Computed values

We ran DFT-LDA on YMoO3 [Pnma] (remark: not the ground state) and found that its total magnetic moment per atom is 0.2 μB/atom.
When BaPbFeNbO₆ [F-43m, cubic] is calculated with MGGAC, the total magnetic moment per atom is 0.5 μB/atom.
We ran r2SCAN+SOC on U₂Co₂Sn [P4/mbm, tetragonal] (remark: doubtful) and found that its total magnetic moment per atom is 0.5 μB/atom.
When the (110) surface of Ta2Nb2CrN5 [I4mm] (8.6 Å film) is calculated with r2SCAN meta-GGA (remark: not the ground state), the total magnetic moment per atom is 0.3 μB/atom.
When the (110) MnCo₄Pd surface [P2/m, monoclinic] (8.9 Å film) is calculated with HSE06 hybrid DFT, the total magnetic moment per atom is 2.0 μB/atom.
When a (10-10) film of Zr2NiZn3 (about 9 Å thick (on the ordered crystal's own axes), with Ag for the outermost Zn) is calculated with HSE06 hybrid DFT, the total magnetic moment per atom is 0.4 μB/atom.
When the (101) CsCo₂S₂ surface [I4/mmm, tetragonal] (3.6 Å film) is calculated with r2SCAN meta-GGA, the total magnetic moment per atom is 0.6 μB/atom.
When the (101) ZrTa₂Fe₃ surface [P4/mmm, tetragonal] (11.6 Å film) is calculated with mTASK, the total magnetic moment per atom is 0.6 μB/atom.